Relaxed structures from a DFT study of interstitial H near the interface of GeO2 on Ge(001)

They can include metastable forms and reference structures, such as a clean host or a free molecule. Learned potentials proposed many of the starting structures, and made any amorphous part.

A periodic cell (Ge248H13O126, net moment 1 μB), relaxed in HSE06:
387
Lattice="11.3532 11.3532 0 -11.3532 11.3532 0 0.4811 -0.3806 28.5721" pbc="T T T"
H -7.024 9.312 0.071
H 4.311 9.318 0.071
O -6.076 15.887 0.134
O 5.011 16.203 0.142
Ge 3.547 4.379 0.536
O -5.574 11.894 0.568
O 5.813 11.885 0.569
O -2.792 8.275 0.818
O 3.161 14.191 0.845
O -2.76 19.565 0.82
O -8.014 13.995 0.923
H -0.175 5.427 1.03
H -0.174 16.789 1.05
Ge 1.937 7.531 1.319
Ge -1.651 9.556 1.326
Ge 7.205 12.706 1.312
Ge -4.25 12.819 1.3
Ge 2.023 18.771 1.293
Ge -1.584 20.81 1.333
Ge -9.368 12.955 1.447
Ge -1.161 4.367 1.528
Ge -7.494 9.158 1.501
Ge 3.842 9.196 1.504
Ge 1.975 13.015 1.457
Ge 4.28 15.387 1.527
Ge -1.152 15.717 1.536
Ge -3.898 7.129 1.659
Ge -3.903 18.45 1.661
H -6.447 15.262 2.515
Ge -2.819 11.284 2.646
Ge 0.186 2.736 2.734
Ge 2.895 5.676 2.652
Ge 0.128 8.485 2.686
Ge -8.302 11.149 2.738
Ge 3.056 11.197 2.732
Ge 8.609 11.187 2.652
Ge 0.196 19.727 2.678
Ge 5.736 8.364 2.844
Ge 0.179 14.102 2.768
Ge 5.914 14.132 2.832
Ge 2.939 16.989 2.765
Ge -5.617 8.361 2.87
Ge -5.474 14.159 2.949
Ge -2.606 5.602 3.021
Ge -2.617 16.922 3.035
Ge 1.568 4.191 4.142
Ge -1.278 12.613 4.097
Ge 10.082 12.606 4.079
Ge 4.42 6.868 4.221
Ge -9.835 9.858 4.166
Ge -4.171 9.883 4.169
Ge 1.525 9.895 4.167
Ge 7.19 9.859 4.168
Ge -6.875 12.58 4.196
Ge 4.5 12.612 4.175
Ge 1.55 15.546 4.203
Ge -4.087 4.165 4.307
Ge -1.141 7.056 4.267
Ge 4.4 18.262 4.284
Ge -1.141 18.373 4.273
Ge -4.033 15.474 4.375
Ge 2.973 8.39 5.549
Ge -8.337 14.082 5.529
Ge 3.026 14.082 5.545
Ge -2.63 2.685 5.591
Ge -8.388 8.414 5.599
Ge -2.682 8.467 5.568
Ge 0.114 11.26 5.61
Ge -2.676 19.801 5.567
Ge 0.112 22.603 5.597
Ge 0.223 5.583 5.657
Ge -5.5 11.241 5.689
Ge 5.863 11.247 5.666
Ge -2.589 14.024 5.658
Ge -5.522 16.88 5.697
Ge 0.206 16.929 5.702
Ge 5.821 16.895 5.71
Ge -1.233 4.138 7.012
Ge -4.081 7.028 7.008
Ge -6.95 9.81 7.037
Ge -1.289 9.846 7.047
Ge 4.406 9.8 7.002
Ge -9.788 12.691 6.963
Ge 1.574 12.691 6.976
Ge -4.085 18.373 7.005
Ge -1.291 21.195 7.041
Ge 1.618 6.997 7.062
Ge -4.057 12.653 7.074
Ge 7.299 12.661 7.053
Ge -6.953 15.455 7.056
Ge -1.22 15.486 7.07
Ge 4.403 15.457 7.069
Ge 1.611 18.352 7.086
Ge 0.182 2.731 8.444
Ge -2.671 5.582 8.399
Ge 0.148 8.405 8.439
Ge 5.847 8.411 8.443
Ge 2.982 11.249 8.387
Ge -8.378 11.266 8.397
Ge -2.682 16.935 8.416
Ge 3.015 5.558 8.481
Ge -5.506 8.408 8.457
Ge -2.67 11.244 8.514
Ge 8.682 11.25 8.499
Ge -5.505 14.066 8.463
Ge 0.204 14.079 8.474
Ge 5.855 14.063 8.461
Ge 3.016 16.912 8.495
Ge 0.141 19.764 8.451
Ge -4.084 4.179 9.83
Ge -9.769 9.839 9.827
Ge 1.589 9.831 9.822
Ge 4.398 12.645 9.837
Ge -6.96 12.654 9.845
Ge -4.093 15.531 9.839
Ge -1.225 1.32 9.885
Ge 1.583 4.138 9.893
Ge -6.9 6.983 9.889
Ge -1.273 6.976 9.855
Ge 4.451 6.984 9.877
Ge -4.11 9.823 9.907
Ge 7.241 9.828 9.895
Ge -1.222 12.668 9.895
Ge 1.594 15.492 9.914
Ge -1.279 18.334 9.864
Ge -2.652 2.79 11.246
Ge -2.653 14.142 11.249
Ge 0.197 -0.127 11.281
Ge 3.02 2.715 11.31
Ge -5.498 5.546 11.299
Ge 5.848 5.55 11.299
Ge 0.145 5.566 11.281
Ge -8.337 8.441 11.257
Ge -2.682 8.387 11.305
Ge 3.018 8.436 11.255
Ge 8.665 8.395 11.305
Ge -5.577 11.241 11.285
Ge 0.203 11.217 11.282
Ge 5.778 11.24 11.283
Ge 3.031 14.061 11.314
Ge 0.143 16.923 11.287
Ge 1.594 7.005 12.632
Ge -4.15 12.746 12.574
Ge 7.204 12.747 12.572
Ge 1.593 18.363 12.634
Ge 1.628 1.253 12.72
Ge 4.427 4.149 12.738
Ge -1.25 4.161 12.739
Ge -4.115 6.969 12.726
Ge 7.234 6.973 12.724
Ge -1.213 9.798 12.688
Ge 10.136 9.806 12.687
Ge 1.632 12.602 12.719
Ge -1.252 15.515 12.741
Ge 4.436 15.498 12.739
Ge -6.976 9.839 12.764
Ge 4.379 9.837 12.761
Ge -2.722 11.316 13.883
Ge 8.629 11.321 13.887
Ge 0.219 2.687 14.082
Ge 2.968 5.605 14.088
Ge -5.576 8.37 14.141
Ge 0.24 8.375 14.127
Ge 5.777 8.371 14.143
Ge 0.221 14.038 14.078
Ge -5.499 14.069 14.145
Ge 5.86 14.067 14.149
Ge 2.97 16.957 14.083
Ge 0.237 19.735 14.127
Ge -2.678 5.597 14.159
Ge -2.681 16.954 14.157
Ge -8.362 11.237 14.28
Ge 2.994 11.235 14.279
Ge -4.049 9.867 15.304
Ge 7.304 9.87 15.306
Ge -1.289 12.608 15.366
Ge 10.061 12.613 15.37
Ge 1.618 4.126 15.489
Ge 1.62 15.479 15.484
Ge -1.183 18.324 15.549
Ge -4.093 4.164 15.565
Ge -1.18 6.966 15.551
Ge 4.27 7.03 15.616
Ge -6.836 12.622 15.65
Ge 4.519 12.62 15.65
Ge -4.096 15.519 15.56
Ge 4.27 18.382 15.614
Ge 1.553 9.774 15.72
Ge 1.55 21.129 15.723
Ge -2.192 8.949 16.556
Ge 9.161 8.954 16.559
Ge -0.466 10.773 16.716
Ge 10.887 10.78 16.721
Ge -2.406 2.889 16.792
Ge -2.407 14.239 16.781
Ge 3.328 3.043 16.912
Ge -0.01 5.271 16.888
Ge 5.639 5.46 16.875
Ge -5.328 11.134 16.897
Ge 6.026 11.135 16.901
Ge 3.329 14.396 16.909
Ge -0.011 16.626 16.88
Ge 5.638 16.813 16.874
O -1.253 4.098 17.318
Ge 2.948 8.401 17.279
O -1.254 15.45 17.303
Ge 2.945 19.75 17.281
O 4.489 4.256 17.502
O 4.489 15.609 17.501
H -4.434 11.979 17.803
H 6.921 11.983 17.805
H 0.593 5.648 18.221
O -4.959 6.412 18.17
O 6.397 6.412 18.171
O -2.932 8.8 18.168
O 8.422 8.805 18.171
H 0.588 17.001 18.215
O -0.522 11.49 18.348
O -2.893 13.513 18.324
O 8.459 13.516 18.334
O 2.537 2.466 18.384
Ge -6.651 9.722 18.382
Ge 4.706 9.721 18.387
O 10.828 11.502 18.352
O 2.54 13.815 18.379
O 2.092 7.438 18.572
O 2.099 18.779 18.577
O -0.669 7.491 19.347
O -7.384 11.07 19.26
O 3.968 11.065 19.266
O -0.667 18.841 19.337
O -5.831 8.726 19.602
O 5.524 8.724 19.607
O -4.61 15.247 19.559
O 6.747 15.253 19.571
Ge -4.988 7.207 19.726
Ge 6.372 7.207 19.727
Ge -2.152 8.387 19.664
O 1.105 9.719 19.707
Ge -2.146 19.741 19.663
O 1.111 21.069 19.664
Ge 0.963 7.986 19.803
Ge -3.107 14.367 19.82
Ge 8.245 14.366 19.832
Ge 0.964 19.339 19.798
Ge -0.271 10.777 19.909
Ge 11.096 10.776 19.904
Ge 2.613 14.303 20.048
Ge 2.616 2.956 20.052
O -1.717 3.982 20.199
O -1.719 15.341 20.179
O 3.851 4.16 20.276
O 3.854 15.498 20.282
O -3.393 7.455 20.434
O 7.966 7.458 20.435
O 1.121 15.094 20.44
O 1.121 3.732 20.46
O -1.639 9.841 20.494
O 9.729 9.839 20.493
Ge -5.846 15.759 20.701
Ge 5.506 15.76 20.71
O -5.72 6.132 20.907
O 5.645 6.129 20.908
Ge -7.37 11.576 20.913
Ge 3.975 11.574 20.918
O 0.2 0.681 20.979
O 0.157 12.055 20.972
O -8.455 12.922 21.061
O 2.872 12.908 21.052
O -3.322 13.266 21.152
O 8.023 13.261 21.159
Ge -0.385 3.865 21.314
O -5.75 12.052 21.346
Ge -0.385 15.239 21.293
O 5.589 12.064 21.35
O 1.242 7.546 21.466
O 1.223 18.944 21.477
O -7.841 10.231 21.902
O 3.517 10.226 21.909
O -0.436 5.381 22.123
Ge -4.783 13.275 22.109
Ge 6.564 13.278 22.118
O -0.44 16.768 22.074
O -5.474 14.88 22.162
O 5.883 14.888 22.174
O -0.647 2.697 22.573
O -5.682 8.404 22.582
O 5.667 8.384 22.594
Ge -0.099 12.441 22.65
O -0.639 14.09 22.569
Ge -0.064 1.063 22.657
Ge 0.422 6.718 22.78
Ge 0.412 18.084 22.779
Ge -6.931 9.495 23.186
Ge 4.426 9.488 23.192
O -1.278 11.345 23.254
O 10.155 11.276 23.266
O -0.921 7.54 23.591
O 3.426 14.183 23.63
O -0.934 18.88 23.614
O 1.337 1.009 23.696
O 3.418 2.891 23.651
O -3.662 6.417 23.697
O 1.298 12.342 23.689
O -4.39 12.901 23.746
O -3.671 17.742 23.706
Ge 6.097 7.145 23.776
Ge -5.25 7.165 23.763
O 6.961 12.897 23.752
O 1.697 6.276 23.89
O 1.698 17.629 23.871
H 3.894 3.645 24.012
O 4.646 6.131 23.985
H 3.934 14.902 24.015
O 4.659 17.494 23.954
O -8.117 8.623 24.119
O 3.235 8.626 24.127
O -6.319 10.821 24.141
O 5.049 10.805 24.149
Ge 3.179 18.288 24.546
Ge 2.113 2.272 24.613
Ge -2.129 6.723 24.59
Ge 3.171 6.943 24.57
O -3.437 10.392 24.617
O 7.933 10.375 24.572
Ge -4.803 11.476 24.648
Ge 6.571 11.458 24.643
Ge 2.114 13.587 24.599
Ge -2.136 18.037 24.603
O 0.985 3.561 24.908
Ge -1.838 11.095 24.892
Ge 9.536 11.052 24.887
O 1.017 14.903 24.894
O -1.327 5.259 25.113
O -1.303 16.573 25.079
O -5.333 8.216 25.168
O 6.02 8.192 25.183
O 10.393 9.748 25.642
O -0.902 9.813 25.587
H 9.52 12.329 25.703
H -1.859 12.36 25.724
Ge -0.133 4.328 25.986
O -2.639 7.636 26.003
O 2.796 12.874 26.035
Ge -0.111 15.653 25.97
O -2.662 18.907 26.038
O -8.556 12.925 26.061
O 3.051 6.708 26.299
O -4.965 12.035 26.294
O 6.442 11.995 26.298
O 3.076 18.033 26.272
O -9.719 10.274 26.414
Ge -4.272 8.014 26.518
Ge 7.062 7.962 26.544
O 1.678 10.218 26.488
O -0.983 3.025 26.796
O -0.942 14.341 26.792
O 0.44 7.766 26.911
Ge 0.156 9.478 26.901
O 0.507 19.113 26.92
Ge 0.172 20.812 26.904
Ge -8.709 11.517 27.066
Ge 2.659 11.51 27.09
O 0.824 5.141 27.213
O 0.826 16.476 27.203
O -4.953 6.612 27.287
O 6.345 6.575 27.323
Ge 1.7 6.662 27.445
O -7.179 10.753 27.425
O 4.201 10.772 27.448
Ge 1.741 17.97 27.426
O 6.883 9.416 27.491
O -4.475 9.458 27.473
Ge -5.444 10.933 27.546
Ge 5.938 10.908 27.551
O -3.084 15.824 27.615
O -3.244 4.349 27.68
Ge -2 3.231 28.217
Ge -1.964 14.601 28.201
Ge -4.405 5.423 28.445
O -0.547 9.948 28.432
Ge -4.354 16.726 28.423
O -9.566 11.992 28.508
O 1.805 12.001 28.527
O 8.615 13.016 28.547
O -2.829 13.099 28.527
O -0.491 21.252 28.461

A periodic cell (Ge248H13O126, charge -1), relaxed in HSE06:
387
Lattice="11.3532 11.3532 0 -11.3532 11.3532 0 0.4811 -0.3806 28.5721" pbc="T T T"
H -7.023 9.313 0.086
H 4.314 9.325 0.087
O -6.031 15.827 0.122
Ge 3.49 4.328 0.151
O 5.014 16.202 0.152
O -5.561 11.872 0.57
O 5.809 11.889 0.571
O -2.791 8.28 0.823
O -2.777 19.564 0.823
O -7.986 13.98 0.88
O 3.162 14.192 0.857
H -0.184 5.438 1.028
H -0.174 16.789 1.064
Ge -1.634 9.549 1.337
Ge 7.205 12.704 1.318
Ge -4.26 12.834 1.303
Ge 2.026 18.779 1.305
Ge -1.599 20.806 1.331
Ge 1.975 7.442 1.367
Ge -9.33 12.981 1.43
Ge -1.145 4.362 1.539
Ge -7.492 9.171 1.518
Ge 3.832 9.167 1.513
Ge 1.98 13.009 1.47
Ge 4.282 15.387 1.538
Ge -1.152 15.716 1.55
Ge -3.892 7.133 1.668
Ge -3.927 18.442 1.656
Ge 3.083 5.517 2.531
H -6.525 15.293 2.466
Ge -2.817 11.291 2.638
Ge 0.23 2.754 2.747
Ge 0.153 8.458 2.675
Ge -8.307 11.167 2.744
Ge 3.059 11.182 2.733
Ge 8.612 11.189 2.66
Ge 0.188 19.73 2.679
Ge 0.18 14.1 2.776
Ge 5.915 14.129 2.84
Ge 2.94 16.992 2.772
Ge 5.723 8.349 2.866
Ge -5.613 8.366 2.877
Ge -5.53 14.197 2.896
Ge -2.597 5.602 3.024
Ge -2.633 16.923 3.035
Ge -1.253 1.267 4.066
Ge 1.623 4.251 4.113
Ge -1.285 12.616 4.102
Ge 4.364 6.85 4.206
Ge -9.838 9.864 4.164
Ge -4.165 9.892 4.17
Ge 1.523 9.887 4.169
Ge 7.185 9.854 4.165
Ge -6.874 12.601 4.191
Ge 4.496 12.606 4.177
Ge 1.55 15.547 4.209
Ge -4.082 4.167 4.308
Ge -1.131 7.057 4.271
Ge 4.402 18.266 4.289
Ge -1.151 18.372 4.27
Ge -4.072 15.475 4.353
Ge -8.35 14.097 5.521
Ge 3.027 14.081 5.547
Ge -2.621 2.687 5.589
Ge 0.239 5.574 5.647
Ge -8.391 8.42 5.598
Ge 2.98 8.394 5.553
Ge -2.678 8.468 5.564
Ge 0.112 11.259 5.606
Ge -2.612 14.036 5.641
Ge -2.68 19.804 5.569
Ge 0.11 22.61 5.597
Ge 5.864 11.246 5.67
Ge -5.503 11.253 5.68
Ge -5.54 16.901 5.684
Ge 0.2 16.933 5.701
Ge 5.823 16.896 5.711
Ge -1.226 4.147 7.006
Ge -4.078 7.032 7.007
Ge -6.95 9.818 7.032
Ge -1.289 9.847 7.047
Ge 4.4 9.805 7.006
Ge -9.784 12.698 6.959
Ge 1.571 12.69 6.975
Ge 7.302 12.664 7.049
Ge -6.953 15.458 7.048
Ge -4.092 18.37 7.001
Ge -1.291 21.198 7.038
Ge 1.614 7.002 7.059
Ge -4.06 12.658 7.071
Ge -1.233 15.488 7.061
Ge 4.404 15.458 7.069
Ge 1.609 18.355 7.085
Ge 0.182 2.733 8.44
Ge -2.669 5.583 8.397
Ge 0.149 8.406 8.44
Ge 5.846 8.415 8.442
Ge -8.38 11.27 8.395
Ge 2.983 11.256 8.391
Ge -2.686 16.94 8.414
Ge 3.015 5.561 8.475
Ge -5.507 8.412 8.452
Ge -2.672 11.248 8.51
Ge 8.682 11.252 8.498
Ge -5.508 14.072 8.46
Ge 0.197 14.083 8.466
Ge 5.858 14.064 8.46
Ge 3.014 16.914 8.493
Ge 0.14 19.767 8.45
Ge -4.083 4.183 9.829
Ge -9.768 9.841 9.826
Ge 1.588 9.834 9.823
Ge -6.959 12.656 9.842
Ge 4.398 12.651 9.838
Ge -4.094 15.533 9.837
Ge -1.224 1.324 9.882
Ge 1.583 4.141 9.889
Ge -6.901 6.986 9.886
Ge -1.274 6.979 9.855
Ge 4.45 6.986 9.874
Ge -4.111 9.826 9.904
Ge 7.24 9.83 9.894
Ge -1.223 12.671 9.893
Ge 1.59 15.493 9.909
Ge -1.281 18.335 9.862
Ge -2.652 2.792 11.244
Ge -2.654 14.145 11.247
Ge 0.197 -0.125 11.279
Ge 3.018 2.717 11.307
Ge -5.499 5.548 11.297
Ge 0.145 5.568 11.279
Ge 5.847 5.552 11.297
Ge -8.338 8.442 11.257
Ge -2.684 8.389 11.304
Ge 3.018 8.438 11.254
Ge 8.665 8.397 11.304
Ge -5.578 11.243 11.283
Ge 0.202 11.221 11.281
Ge 5.778 11.243 11.282
Ge 3.029 14.066 11.313
Ge 0.143 16.925 11.285
Ge 1.593 7.007 12.631
Ge -4.149 12.746 12.572
Ge 7.205 12.748 12.571
Ge 1.593 18.363 12.635
Ge 1.629 1.254 12.719
Ge -1.25 4.163 12.738
Ge 4.427 4.15 12.735
Ge -4.116 6.97 12.725
Ge 7.234 6.974 12.723
Ge -1.214 9.801 12.687
Ge 10.136 9.807 12.686
Ge 1.632 12.604 12.718
Ge -1.251 15.516 12.74
Ge 4.434 15.502 12.739
Ge -6.975 9.84 12.763
Ge 4.379 9.839 12.76
Ge -2.723 11.318 13.884
Ge 8.63 11.322 13.887
Ge 0.219 2.688 14.081
Ge 2.967 5.605 14.086
Ge -5.576 8.371 14.142
Ge 0.239 8.378 14.127
Ge 5.777 8.373 14.142
Ge 0.221 14.04 14.079
Ge -5.498 14.069 14.142
Ge 5.86 14.068 14.147
Ge 2.97 16.958 14.085
Ge 0.237 19.736 14.127
Ge -2.679 5.598 14.158
Ge -2.681 16.955 14.156
Ge -8.362 11.237 14.279
Ge 2.994 11.236 14.278
Ge -4.048 9.867 15.305
Ge 7.306 9.869 15.306
Ge -1.289 12.609 15.367
Ge 10.063 12.612 15.371
Ge 1.619 4.127 15.489
Ge 1.62 15.479 15.487
Ge -1.183 18.324 15.549
Ge -4.093 4.164 15.564
Ge -1.181 6.967 15.55
Ge 4.271 7.03 15.615
Ge -6.835 12.622 15.647
Ge 4.52 12.621 15.648
Ge -4.096 15.518 15.559
Ge 4.269 18.383 15.617
Ge 1.553 9.775 15.721
Ge 1.55 21.129 15.725
Ge -2.191 8.95 16.557
Ge 9.162 8.953 16.56
Ge -0.466 10.775 16.719
Ge 10.887 10.779 16.724
Ge -2.407 2.888 16.791
Ge -2.407 14.24 16.782
Ge 3.331 3.042 16.91
Ge -0.01 5.271 16.887
Ge 5.639 5.46 16.873
Ge -5.329 11.134 16.897
Ge 6.026 11.135 16.9
Ge 3.331 14.395 16.909
Ge -0.01 16.625 16.881
Ge 5.638 16.812 16.873
O -1.253 4.097 17.318
Ge 2.947 8.4 17.279
O -1.254 15.45 17.308
Ge 2.943 19.748 17.283
O 4.49 4.256 17.503
O 4.489 15.609 17.504
H -4.437 11.978 17.806
H 6.919 11.981 17.806
H 0.591 5.648 18.221
O -4.955 6.407 18.17
O 6.4 6.411 18.169
O -2.931 8.8 18.169
O 8.424 8.803 18.173
H 0.589 17.001 18.217
O -2.893 13.512 18.325
O 8.46 13.512 18.334
O 2.545 2.458 18.383
Ge -6.651 9.72 18.382
Ge 4.707 9.719 18.384
O -0.525 11.492 18.352
O 10.829 11.5 18.356
O 2.545 13.809 18.381
O 2.094 7.436 18.575
O 2.1 18.779 18.583
O -0.667 7.49 19.346
O -7.383 11.067 19.263
O 3.97 11.061 19.267
O -0.665 18.84 19.343
O -5.829 8.722 19.601
O 5.527 8.722 19.605
O -4.606 15.246 19.562
O 6.748 15.246 19.571
Ge -4.986 7.204 19.726
Ge 6.372 7.205 19.726
Ge -2.15 8.385 19.665
O 1.105 9.72 19.699
Ge -2.145 19.739 19.666
O 1.11 21.069 19.673
Ge 0.965 7.987 19.804
Ge -3.105 14.363 19.823
Ge 8.247 14.36 19.832
Ge 0.965 19.338 19.805
Ge -0.27 10.777 19.911
Ge 11.095 10.776 19.91
Ge 2.619 2.949 20.051
Ge 2.617 14.295 20.05
O -1.716 3.977 20.196
O -1.715 15.335 20.183
O 3.852 4.154 20.278
O 3.856 15.491 20.286
O 1.121 3.724 20.447
O -3.391 7.453 20.433
O 7.967 7.454 20.435
O 1.123 15.081 20.44
O -1.638 9.839 20.495
O 9.728 9.837 20.497
Ge -5.845 15.756 20.702
Ge 5.509 15.754 20.711
O -5.718 6.127 20.905
O 5.641 6.127 20.903
Ge -7.368 11.572 20.916
Ge 3.981 11.567 20.921
O 0.196 0.682 20.985
O 0.163 12.05 20.978
O -8.455 12.917 21.063
O 2.877 12.9 21.055
O -3.322 13.264 21.155
O 8.028 13.258 21.162
Ge -0.381 3.867 21.308
O -5.748 12.054 21.341
O 5.595 12.063 21.345
Ge -0.381 15.23 21.297
O 1.24 7.56 21.47
O 1.223 18.942 21.483
O -7.836 10.225 21.902
O 3.526 10.215 21.907
O -0.43 5.391 22.098
Ge -4.782 13.273 22.113
Ge 6.568 13.272 22.123
O -0.431 16.763 22.071
O -5.472 14.879 22.164
O 5.889 14.884 22.176
O -0.641 2.706 22.573
O -5.681 8.395 22.58
O 5.675 8.377 22.602
O -0.638 14.082 22.572
Ge -0.063 1.069 22.664
Ge -0.087 12.436 22.659
Ge 0.426 6.718 22.78
Ge 0.414 18.079 22.785
Ge -6.925 9.489 23.187
Ge 4.43 9.479 23.196
O -1.256 11.334 23.267
O 10.145 11.293 23.271
O -0.92 7.534 23.59
O 3.43 14.197 23.632
O -0.935 18.874 23.613
O 1.339 1.008 23.697
O 3.423 2.881 23.673
O -3.66 6.41 23.688
O 1.318 12.348 23.687
O -4.388 12.898 23.749
O -3.668 17.736 23.716
Ge 6.101 7.142 23.791
Ge -5.248 7.158 23.763
O 6.96 12.891 23.757
O 1.706 6.266 23.876
O 1.703 17.625 23.873
H 3.889 3.641 24.033
O 4.649 6.128 23.989
H 3.938 14.917 24.017
O 4.659 17.489 23.955
O -8.113 8.619 24.119
O 3.236 8.619 24.126
O -6.309 10.818 24.133
O 5.052 10.803 24.143
Ge 2.112 2.265 24.631
Ge -2.128 6.711 24.587
Ge 3.17 6.936 24.58
O -3.429 10.388 24.606
O 7.937 10.371 24.571
Ge 6.572 11.45 24.649
Ge 2.124 13.595 24.606
Ge -2.132 18.035 24.614
Ge 3.182 18.285 24.553
Ge -4.794 11.47 24.651
O 0.983 3.552 24.919
Ge 9.537 11.048 24.895
Ge -1.828 11.08 24.903
O 1.015 14.902 24.892
O -1.329 5.239 25.087
O -1.29 16.573 25.08
O -5.328 8.208 25.166
O 6.027 8.192 25.193
O 10.411 9.741 25.623
O -0.911 9.791 25.603
H -1.854 12.347 25.732
H 9.52 12.316 25.724
Ge -0.138 4.327 25.992
O -2.639 7.616 26.002
O 2.811 12.889 26.042
Ge -0.107 15.648 25.981
O -2.656 18.915 26.04
O -8.563 12.903 26.072
O 3.051 6.698 26.3
O -4.955 12.024 26.296
O 6.442 11.983 26.303
O 3.079 18.034 26.278
O -9.713 10.249 26.421
Ge -4.27 8.001 26.521
O 1.66 10.258 26.465
Ge 7.064 7.95 26.559
O -0.993 3.022 26.796
O -0.929 14.332 26.799
O 0.477 7.773 26.916
Ge 0.167 9.475 26.91
O 0.502 19.098 26.921
Ge 0.17 20.799 26.904
Ge -8.708 11.495 27.08
Ge 2.66 11.52 27.093
O 0.79 5.158 27.215
O 0.842 16.466 27.207
O -4.954 6.6 27.287
O 6.354 6.555 27.319
O -7.17 10.732 27.405
O 4.198 10.766 27.439
Ge 1.745 17.967 27.438
Ge 1.719 6.65 27.479
O -4.466 9.449 27.467
O 6.887 9.41 27.498
Ge -5.438 10.922 27.549
Ge 5.935 10.897 27.56
O -3.028 15.861 27.622
O -3.239 4.35 27.693
Ge -1.993 3.23 28.231
Ge -1.954 14.601 28.209
O -0.539 9.948 28.439
Ge -4.36 16.691 28.424
O -0.515 21.241 28.449
Ge -4.401 5.422 28.457
O -9.565 11.947 28.525
O 1.811 12.009 28.533
O -2.837 13.107 28.524
O 8.612 13.017 28.552
